Computed values

Si(100)-(2×1), with one H on each dimer atom, band of the symmetric C-H stretch of CH3 bonded to C (one mode per cell) at the reacting site after the step Si-H* + Si(nPr)Cl3 → Si-Si(nPr)Cl2* + HCl, 1.2 nm² cell / PBEsol (remark: not checked against measurements; the product may have lower forms) / infrared intensity per cell for polarization perpendicular to the surface: 7.5 km/mol
(101) surface of α-cristobalite SiO₂ with 4.9 Q³ silanols/nm², band of the O-H stretch of OH bonded to Hf (one mode per cell) at the reacting site after the step Hf-O-H* + HfCl4 → Hf-O-HfCl3* + HCl (earlier: HfCl4 binds at O-H and loses Cl as HCl, then H2O replaces the grafted group's Cl with OH, releasing HCl (three times)), 1.6 nm² cell / r2SCAN+rVV10 (remark: not checked against measurements; the product may have lower forms) / infrared intensity per cell for polarization perpendicular to the surface: 35 km/mol